DFT results

According to r2SCAN ΔSCF on r2SCAN+rVV10 geometries, a C atom (bonded to 3 F and C) of intact adsorbed CF3COOH on clean W(110) surface (areal coverage of 0.88 per square nanometer) (remark: its lab check passed, but had no case like this) has a C 1s binding energy (referenced to the Fermi level, calibrated to one measured line) of 291.71 eV.